Task: estimate the r²SCAN result for orthorhombic BiAlO3 (space group #54).
Answer: zz component of the Bi electric-field-gradient tensor in its principal axis system -51.2 ×10²¹ V/m², η_Q(Bi) 0.09, magnitude of the Bi quadrupole coupling constant 522 MHz, position of the highest-frequency peak in the bismuth NQR spectrum 87.0 MHz, zz component of the Al electric-field-gradient tensor in its principal axis system -1.39 ×10²¹ V/m² and η_Q(Al) 0.19

Task: estimate the r²SCAN result for tetragonal LaRhAuAl2 (space group #129).
Answer: zz component of the La electric-field-gradient tensor in its principal axis system 0.96 ×10²¹ V/m², η_Q(La) 0.00, magnitude of the La quadrupole coupling constant 4.77 MHz, position of the highest-frequency peak in the lanthanum NQR spectrum 1.02 MHz, zz component of the Rh electric-field-gradient tensor in its principal axis system 8.25 ×10²¹ V/m² and η_Q(Rh) 0.00

Task: estimate the r2SCAN+U result for Pb2NpO5 (space group Immm).
Answer: zz component of the Pb electric-field-gradient tensor in its principal axis system 14.0 ×10²¹ V/m² and η_Q(Pb) 0.90

Q: What does r²SCAN give for tetragonal Pd2AgAs (space group #123)?
A: The zz component of the Ag electric-field-gradient tensor in its principal axis system is 1.19 ×10²¹ V/m², the η_Q(Ag) is 0.00, the zz component of the As electric-field-gradient tensor in its principal axis system is -2.62 ×10²¹ V/m², the η_Q(As) is 0.00, the magnitude of the As quadrupole coupling constant is 19.7 MHz and the position of the highest-frequency peak in the arsenic NQR spectrum is 9.85 MHz.

Task: estimate the r²SCAN result for Rb3BiF7 (space group Cm).
Answer: zz component of the Bi electric-field-gradient tensor in its principal axis system 9.28 ×10²¹ V/m², η_Q(Bi) 0.38, magnitude of the Bi quadrupole coupling constant 94.7 MHz and position of the highest-frequency peak in the bismuth NQR spectrum 15.6 MHz

Q: What does r²SCAN give for trigonal YZr3Al8 (space group #156)?
A: The zz component of the Y electric-field-gradient tensor in its principal axis system is -2.60 ×10²¹ V/m² and the η_Q(Y) is 0.00.

Task: estimate the r²SCAN result for tetragonal Zr4AlGe7 (space group #119).
Answer: zz component of the Al electric-field-gradient tensor in its principal axis system -1.79 ×10²¹ V/m², η_Q(Al) 0.00, magnitude of the Al quadrupole coupling constant 6.36 MHz and position of the highest-frequency peak in the aluminum NQR spectrum 1.91 MHz

Q: What does r²SCAN give for hexagonal SrZr6O2F22 (space group #186)?
A: The zz component of the Sr electric-field-gradient tensor in its principal axis system is -0.25 ×10²¹ V/m², the η_Q(Sr) is 0.00, the magnitude of the Sr quadrupole coupling constant is 1.83 MHz and the position of the highest-frequency peak in the strontium NQR spectrum is 0.306 MHz.

Q: What does r²SCAN give for tetragonal TiNiAl2 (space group #123)?
A: The zz component of the Ti electric-field-gradient tensor in its principal axis system is 3.12 ×10²¹ V/m², the η_Q(Ti) is 0.00, the magnitude of the Ti quadrupole coupling constant is 18.6 MHz, the position of the highest-frequency peak in the titanium NQR spectrum is 3.99 MHz, the zz component of the Ni electric-field-gradient tensor in its principal axis system is 1.65 ×10²¹ V/m² and the η_Q(Ni) is 0.00.

Q: What does r²SCAN give for rhombohedral Rb2Sn2O3 (space group #166)?
A: The zz component of the Sn electric-field-gradient tensor in its principal axis system is -20.9 ×10²¹ V/m², the η_Q(Sn) is 0.00, the zz component of the O electric-field-gradient tensor in its principal axis system is 9.52 ×10²¹ V/m², the η_Q(O) is 0.09, the magnitude of the O quadrupole coupling constant is 5.89 MHz and the position of the highest-frequency peak in the oxygen NQR spectrum is 1.77 MHz.

Q: What does r2SCAN+rVV10 give for tetragonal Cs2K2OBr2 (space group #139)?
A: The zz component of the Cs electric-field-gradient tensor in its principal axis system is -12.0 ×10²¹ V/m², the η_Q(Cs) is 0.00, the magnitude of the Cs quadrupole coupling constant is 0.996 MHz, the position of the highest-frequency peak in the cesium NQR spectrum is 0.213 MHz, the zz component of the K electric-field-gradient tensor in its principal axis system is -8.19 ×10²¹ V/m² and the η_Q(K) is 0.20.

Q: What does r²SCAN give for orthorhombic YRhAgAu (space group #47)?
A: The zz component of the Y electric-field-gradient tensor in its principal axis system is -2.60 ×10²¹ V/m², the η_Q(Y) is 0.10, the zz component of the Rh electric-field-gradient tensor in its principal axis system is -7.76 ×10²¹ V/m², the η_Q(Rh) is 0.21, the zz component of the Ag electric-field-gradient tensor in its principal axis system is -6.56 ×10²¹ V/m² and the η_Q(Ag) is 0.28.

Q: What does r²SCAN give for LaGa(PO4)2 (space group P-3)?
A: The zz component of the La electric-field-gradient tensor in its principal axis system is -8.46 ×10²¹ V/m², the η_Q(La) is 0.00, the magnitude of the La quadrupole coupling constant is 42.1 MHz, the position of the highest-frequency peak in the lanthanum NQR spectrum is 9.03 MHz, the zz component of the Ga electric-field-gradient tensor in its principal axis system is -1.87 ×10²¹ V/m² and the η_Q(Ga) is 0.00.

Task: estimate the r²SCAN result for orthorhombic BaRh2Ge4S6 (space group #61).
Answer: zz component of the Ba electric-field-gradient tensor in its principal axis system -3.37 ×10²¹ V/m², η_Q(Ba) 0.36, magnitude of the Ba quadrupole coupling constant 19.2 MHz, position of the highest-frequency peak in the barium NQR spectrum 9.83 MHz, zz component of the Rh electric-field-gradient tensor in its principal axis system 2.75 ×10²¹ V/m² and η_Q(Rh) 0.89

Task: estimate the r²SCAN result for monoclinic V3CoIr6 (space group #11).
Answer: zz component of the Co electric-field-gradient tensor in its principal axis system -0.96 ×10²¹ V/m², η_Q(Co) 0.95, magnitude of the Co quadrupole coupling constant 9.72 MHz and position of the highest-frequency peak in the cobalt NQR spectrum 1.88 MHz

Task: estimate the r²SCAN result for orthorhombic ZrVMo (space group #74).
Answer: zz component of the Zr electric-field-gradient tensor in its principal axis system -1.46 ×10²¹ V/m², η_Q(Zr) 0.79, magnitude of the Zr quadrupole coupling constant 6.22 MHz, position of the highest-frequency peak in the zirconium NQR spectrum 1.70 MHz, zz component of the V electric-field-gradient tensor in its principal axis system -1.47 ×10²¹ V/m² and η_Q(V) 0.10

Q: What does r²SCAN give for YCo2BP (space group I4mm)?
A: The zz component of the Y electric-field-gradient tensor in its principal axis system is -2.08 ×10²¹ V/m², the η_Q(Y) is 0.00, the zz component of the Co electric-field-gradient tensor in its principal axis system is 3.28 ×10²¹ V/m², the η_Q(Co) is 0.61, the magnitude of the Co quadrupole coupling constant is 33.3 MHz and the position of the highest-frequency peak in the cobalt NQR spectrum is 6.87 MHz.

Task: estimate the r²SCAN result for orthorhombic LaYPd4Ga2 (space group #26).
Answer: zz component of the La electric-field-gradient tensor in its principal axis system -5.76 ×10²¹ V/m², η_Q(La) 0.19, magnitude of the La quadrupole coupling constant 28.7 MHz, position of the highest-frequency peak in the lanthanum NQR spectrum 6.13 MHz, zz component of the Y electric-field-gradient tensor in its principal axis system -4.23 ×10²¹ V/m² and η_Q(Y) 0.61

Task: estimate the r2SCAN+rVV10 result for monoclinic C17H10Br2F2N6 (space group #11).
Answer: zz component of the Br electric-field-gradient tensor in its principal axis system 73.7 ×10²¹ V/m², η_Q(Br) 0.09, magnitude of the Br quadrupole coupling constant 550 MHz and position of the highest-frequency peak in the bromine NQR spectrum 275 MHz

Q: What does r²SCAN give for orthorhombic Mn2Pd8S (space group #71)?
A: The zz component of the Mn electric-field-gradient tensor in its principal axis system is -0.94 ×10²¹ V/m², the η_Q(Mn) is 0.17, the magnitude of the Mn quadrupole coupling constant is 7.50 MHz, the position of the highest-frequency peak in the manganese NQR spectrum is 2.24 MHz, the zz component of the S electric-field-gradient tensor in its principal axis system is -2.03 ×10²¹ V/m² and the η_Q(S) is 0.11.

Q: What does r²SCAN give for pyrochlore Sm2Sn2O7?
A: The zz component of the Sn electric-field-gradient tensor in its principal axis system is 7.92 ×10²¹ V/m² and the η_Q(Sn) is 0.00.

Q: What does r²SCAN give for tetragonal Ti9ZnGa2 (space group #123)?
A: The zz component of the Zn electric-field-gradient tensor in its principal axis system is -0.18 ×10²¹ V/m², the η_Q(Zn) is 0.00, the magnitude of the Zn quadrupole coupling constant is 0.532 MHz, the position of the highest-frequency peak in the zinc NQR spectrum is 0.160 MHz, the zz component of the Ga electric-field-gradient tensor in its principal axis system is -0.48 ×10²¹ V/m² and the η_Q(Ga) is 0.00.

Task: estimate the r2SCAN+U+rVV10 result for Cu(NH3)2Cl2 (space group Cmcm).
Answer: zz component of the Cu electric-field-gradient tensor in its principal axis system -10.2 ×10²¹ V/m², η_Q(Cu) 0.21, magnitude of the Cu quadrupole coupling constant 54.4 MHz, position of the highest-frequency peak in the copper NQR spectrum 27.4 MHz, zz component of the N electric-field-gradient tensor in its principal axis system -4.17 ×10²¹ V/m² and η_Q(N) 0.02

Q: What does r²SCAN give for tetragonal Cu3PS4 (space group #121)?
A: The zz component of the P electric-field-gradient tensor in its principal axis system is 0.172 ×10²¹ V/m², the η_Q(P) is 0.00, the zz component of the S electric-field-gradient tensor in its principal axis system is 17.9 ×10²¹ V/m², the η_Q(S) is 0.05, the magnitude of the S quadrupole coupling constant is 30.0 MHz and the position of the highest-frequency peak in the sulfur NQR spectrum is 15.0 MHz.

Q: What does r²SCAN give for monoclinic BaYBO4 (space group #11)?
A: The zz component of the B electric-field-gradient tensor in its principal axis system is -0.25 ×10²¹ V/m², the η_Q(B) is 0.88, the magnitude of the B quadrupole coupling constant is 0.242 MHz and the position of the highest-frequency peak in the boron NQR spectrum is 0.135 MHz.

Q: What does r²SCAN give for trigonal NaAgPdF6 (space group #163)?
A: The zz component of the F electric-field-gradient tensor in its principal axis system is 21.1 ×10²¹ V/m² and the η_Q(F) is 0.18.

Q: What does r2SCAN+rVV10 give for monoclinic LiCSO3F3 (space group #14)?
A: The zz component of the S electric-field-gradient tensor in its principal axis system is 1.03 ×10²¹ V/m², the η_Q(S) is 0.89, the magnitude of the S quadrupole coupling constant is 1.73 MHz and the position of the highest-frequency peak in the sulfur NQR spectrum is 0.971 MHz.

Q: What does r²SCAN give for hexagonal MnCu3Au3 (space group #176)?
A: The zz component of the Mn electric-field-gradient tensor in its principal axis system is 1.09 ×10²¹ V/m², the η_Q(Mn) is 0.00, the magnitude of the Mn quadrupole coupling constant is 8.66 MHz, the position of the highest-frequency peak in the manganese NQR spectrum is 2.60 MHz, the zz component of the Cu electric-field-gradient tensor in its principal axis system is -1.94 ×10²¹ V/m² and the η_Q(Cu) is 0.03.

Q: What does r²SCAN give for cubic Nb6InSi (space group #200)?
A: The zz component of the Nb electric-field-gradient tensor in its principal axis system is 10.6 ×10²¹ V/m², the η_Q(Nb) is 0.13, the magnitude of the Nb quadrupole coupling constant is 82.3 MHz, the position of the highest-frequency peak in the niobium NQR spectrum is 13.7 MHz, the zz component of the In electric-field-gradient tensor in its principal axis system is 0.00 ×10²¹ V/m² and the zz component of the Si electric-field-gradient tensor in its principal axis system is 0.00 ×10²¹ V/m².

Q: What does r²SCAN give for MnIr7 (space group Fm-3m)?
A: The zz component of the Mn electric-field-gradient tensor in its principal axis system is -1.71 ×10²¹ V/m², the η_Q(Mn) is 0.00, the magnitude of the Mn quadrupole coupling constant is 13.7 MHz and the position of the highest-frequency peak in the manganese NQR spectrum is 4.10 MHz.

Task: estimate the r²SCAN result for Dy3Si2O6Cl5 (space group C2/m).
Answer: zz component of the Si electric-field-gradient tensor in its principal axis system 3.80 ×10²¹ V/m² and η_Q(Si) 0.62

Task: estimate the r²SCAN result for calcium ferrite-type SrIn2O4.
Answer: zz component of the Sr electric-field-gradient tensor in its principal axis system -3.40 ×10²¹ V/m², η_Q(Sr) 0.25, magnitude of the Sr quadrupole coupling constant 25.0 MHz and position of the highest-frequency peak in the strontium NQR spectrum 4.15 MHz